Compound, Space group, Method, Remark, Calculated band gap [eV]
Cl5 La4 Tl1, C2/m, r2SCAN+rVV10, -, 0.00
CrTiO4, C2/m, HSE06, -, 2.08
Cs4La3CeS8, R-3m, HSE06, -, 2.92
Pa2 Rb2 Te6 U1, C2/m, r2SCAN+rVV10, -, 0.00
ZnRe2O8·4H2O, P-1, r2SCAN+rVV10, -, 4.13
Cd1 Co4 O8, C2/m, HSE06, -, 2.40
F6 In1 K1 Rb2, P2₁/c, HSE06, -, 7.66
tetragonal ZrOS, P4/nmm, HSE06, -, 1.66
Ba2 N2 Te1, C2/m, HSE06, -, 1.25
La3 Si5, P6̄2c, r²SCAN, -, 0.00
Cu1 Rb3 Si4, Pmmn, r²SCAN, -, 1.20
C₆H₁₈N₂O₆S₂Zn, C2/c, r2SCAN+rVV10, -, 5.19
In1 O6 Sr2 Te1, P2₁/c, HSE06, -, 0.00
Co1 Pa1 Te2, P1, HSE06, -, 0.97
C18H15NO4, P-1, HSE06, -, 2.71
C₁₇H₁₆HgO₂S₂, P2₁, r2SCAN+rVV10, -, 2.29
H5 Na7 O1, Cmcm, r²SCAN, -, 2.99
Ge1 Hg1 Se1, C2/m, HSE06, -, 0.00
Ca5 Sn2 Te2, Cmce, r2SCAN+rVV10, -, 1.04
Si1 Te3 Y4, Cmmm, HSE06, -, 0.00
Al1 Na1 Po2, I4/mcm, HSE06, -, 1.44
C₁₆H₁₄Cl₂N₄OZn, P1̄, r2SCAN+rVV10, -, 3.64
H1 Mg2 P1, R3̄m, HSE06, -, 2.68
Hf2 N3 Sn3 Ti4, C2/c, r²SCAN, -, 0.00
As4 Au2 Ba3 Zn2, P3̄m1, HSE06, -, 0.00
Fe4 Ir7 Ni1, P3̄m1, r²SCAN, -, 0.00
C5H4O2N2, P21, HSE06, -, 4.32
As11 Li3, Cm, r²SCAN, -, 0.83
Ce1 Se2 Y1, R3̄m, HSE06, -, 0.00
Au8 Ge1 Mg2, Immm, r²SCAN, -, 0.00
Br6 Pb1 Sb1 Tl1, P3̄1c, HSE06, -, 2.70
LiDySn, P63mc, r²SCAN, 4f levels left out, 0.00